Calculated properties

Within r2SCAN meta-GGA, CsYMo2O8 (P2/c) is found to have a depth of the hole polaron level of 2.10 eV, a hole self-trapping energy of 0.73 eV and a STH level depth on oxygen of 2.10 eV.
HfOS (P213) was studied in r2SCAN meta-GGA, where its formation energy equals -2.81 eV atom⁻¹.
Within the study of doping limits (r2SCAN+rVV10, against HSE06's band edges), Cd2SbI (I-42d) is found to have a CBM energy minus n-type Fermi-level pinning energy of 0.14 eV, a p-type doping limit relative to the valence band maximum of 0.40 eV and a minimum of the electron and hole doping limits of 0.14 eV.
Within r2SCAN meta-GGA, the (1 1 1) facet of Sr2Au3Sb (Fmmm) is found to have a H adsorption energy (r2SCAN) of -0.069 eV, an adsorption energy of CO calculated with the r²SCAN functional of -0.45 eV and an atomic hydrogen adsorption energy minus CO adsorption energy from the r²SCAN meta-GGA of 0.38 eV.
Hg8Zn3MnSe12 (P1) was studied in r2SCAN+rVV10, where its computed VBM–CBM gap equals 0.10 eV.
The (0 0 1) facet of Na8Tl7Ni8CoF48 (P312) was studied in r2SCAN meta-GGA, where its E_surf equals 0.30 J m⁻².
Within HSE06 hybrid DFT, Ca16Bi31AsO64 (Cm) is found to have a computed VBM–CBM gap of 2.82 eV.
The (0 0 1) facet of La4Mg (I4/mmm) was studied in r2SCAN meta-GGA, where its H adsorption energy (r2SCAN) equals -0.77 eV, its Cl adsorption energy (r2SCAN) equals -3.12 eV and its r²SCAN adsorption energy difference ΔE_H* − ΔE_Cl* equals 2.35 eV.
The (0001) facet of RuIr2 (P-3m1) (slab: large) was studied in BEEF-vdW, on RPBE's structures, where its SH adsorption energy (BEEF-vdW) equals -1.15 eV.
Within r2SCAN meta-GGA, SnNbO4 (Cm) is found to have an elastic shear modulus of 61 GPa and a Young's modulus of elasticity of 161 GPa.
Within r2SCAN meta-GGA, Hf4GaAlC2 (P-6m2) is found to have a formation energy of -0.81 eV atom⁻¹.
Within r2SCANh, Cu2ZnSnS4 (Pmn21) is found to have a net spin moment of 0.00 μB/atom.
Within r2SCAN meta-GGA, WMo3 (Fm-3m) is found to have a formation energy of -0.01 eV atom⁻¹.
Within BEEF-vdW, a carbon interstitial defect (C_i) in ErNi2Al3 (P6/mmm) (remark: 4f moments left out) is found to have a binding energy Eb of one inserted C atom of -1.36 eV, a ΔV on adding one C atom of 11.8 Å3 and a C-induced change in net cell magnetic moment (one atom added) of 0.00 μB.
Within r2SCAN meta-GGA, LiTbS2 (R-3m) (remark: 4f levels left out) is found to have a computed VBM–CBM gap of 2.29 eV.
Within r2SCAN meta-GGA, the (10-3) surface of Pt5Se4 (P21/c) is found to have an E_surf of 0.65 J m⁻².
Within r2SCAN meta-GGA, A-site-ordered perovskite SmCu3Mn4O12 (remark: 4f moments left out) is found to have a net spin moment of 0.50 μB/atom.
Within the study of a defect in HSE06 (with r2SCAN's lattice and size correction), a gallium interstitial defect (Ga_i) in SrNb2O6 (P21/c) is found to have a HSE06 ionization energy of the deepest defect level, measured from the nearer band edge of 0.96 eV.
Within HSE06, as a correction to r2SCAN, the (0 0 1) facet of Hf2GeSiO8 (I-4) is found to have a depth of the HSE06 conduction band minimum below the vacuum level of 2.37 eV and an ionisation energy calculated with HSE06 of 8.85 eV.
Within r2SCAN+U, Li2NiTiO4 (P2/m) is found to have a computed VBM–CBM gap of 2.15 eV.
K3BiCd2O6 (C2/m) was studied in HSE06 hybrid DFT, where its computed VBM–CBM gap equals 2.54 eV.
As measured, SiC (P63mc) has a band gap of 3.2 eV (4H, 300 K). Within HSE06 hybrid DFT, 4H-SiC is found to have a computed VBM–CBM gap of 3.14 eV.
Within the study of a defect in HSE06 (with r2SCAN's lattice and size correction), titanium on the magnesium site (Ti_Mg) in Mg2GeO4 (Pnma) is found to have a HSE06 donor ionization energy of 0.51 eV, an acceptor transition level of the defect above the valence band maximum (HSE06) of 5.02 eV and a HSE06 ionization energy of the deepest defect level, measured from the nearer band edge of 2.67 eV.
Within r2SCAN meta-GGA, MnFe6Ga6 (R-3m) is found to have a volume of 13.5 Å³ per atom.
The (02-21) facet of Li12Ag6In (R-3) was studied in r2SCAN meta-GGA, where its E_surf equals 0.67 J m⁻².
The (0 0 1) facet of LaNbO3(TeO3) (P-1) was studied in r2SCAN meta-GGA, where its E_surf equals 0.68 J m⁻².
CrNbSe4S (P21/m) was studied in r2SCAN+rVV10, where its formation energy equals -0.83 eV atom⁻¹.
InGaS3 (Cmc21) was studied in r2SCAN meta-GGA, where its r2SCAN high-frequency relative permittivity equals 5.94.
trirutile CoTa2O6 was studied in r2SCAN meta-GGA, where its net spin moment equals 0.00 μB/atom.
MgBi2 (C2/m) was studied in r2SCAN+rVV10, where its theoretical density equals 8.55 g/cc, its energy above the convex hull of competing phases equals 125 meV atom⁻¹, its cohesive energy (E_coh) equals 2.35 eV atom⁻¹ and its DOS(EF) equals 0.40 per eV per atom.
Ba2TbNbO6 (I4/m) was studied in HSE06 hybrid DFT (remark: 4f levels left out), where its computed min. direct gap equals 4.60 eV.
Within r2SCAN with spin-orbit coupling, by independent particles and with the shift to G0W0's gap, Cd2Zn2TeSe3 (C2) (gap: G0W0, wavelength: 589, thickness: 500) (remark: rough) is found to have an absorption coefficient α at λ = 589 nm (SOC included) of 2.11 per μm.